According to DFT (r2SCAN), Fe5Ga3Ge2 (No. 123) (NM calculation) has a formation energy of 0.23 eV per atom. At the DFT (r2SCAN) level, Ga4Al2O9 (P-3c1) shows a formation energy of -2.47 eV per atom. At the DFT (r2SCAN) level, Y2TiWO8 (No. 5) shows a formation energy of -3.33 eV per atom. At the hybrid DFT (HSE06) level, Sc2V3O8 (No. 12) shows a formation energy of -3.10 eV per atom. At the DFT (r2SCAN) level, Li3BN2 (P21/c) shows a formation energy of -0.96 eV per atom. As measured, Li3BN2 (phase not stated) has a formation enthalpy of -534.5 kJ/mol (298 K, oxide melt solution calorimetry). According to DFT (r2SCAN), Pr2Mn3CoGe4 (No. 115) has a formation energy of -0.60 eV per atom. At the DFT (r2SCAN) level, Ba2ZnO3 (C2/c) shows a formation energy of -2.46 eV per atom. According to revTPSS, half-Heusler yttrium platinum antimonide has a formation energy of -1.13 eV per atom. According to DFT (r2SCAN), Li4SrP3 (I4/mmm) has a formation energy of -0.86 eV per atom. At the DFT (r2SCAN) level, TiGaGe (No. 63) shows a formation energy of -0.45 eV per atom. At the DFT (r2SCAN) level, Zr5Rh (No. 63) shows a formation energy of -0.26 eV per atom. At the r²SCAN+U level, Mn5W(PO4)6 (No. 1) shows a formation energy of -2.33 eV per atom. According to DFT (r2SCAN), 6H-Ba4Ta2O9 (No. 176) has a formation energy of -3.23 eV per atom. At the DFT (r2SCAN) level, CaLaGe2 (No. 38) shows a formation energy of -0.83 eV per atom. According to DFT (r2SCAN), NaCa7 (Fm-3m) has a formation energy of 0.04 eV per atom. According to DFT (r2SCAN), Fe6CoSi (R3m) has a formation energy of -0.17 eV per atom.